DFT results

HSE06 on r2SCAN+rVV10 geometries predicts that Zn-Si co-doped h-BN-like AlN (8.33% Zn, 8.33% Si of cation sites), constrained to be planar (film constrained in plane to the (0001) net of the wurtzite phase, equibiaxial strain +1%, alloy modeled by one Al40Zn4Si4N48 SQS) (remark: this method missed its lab check) has a calculated band gap (counting any defect levels) of 4.5 eV.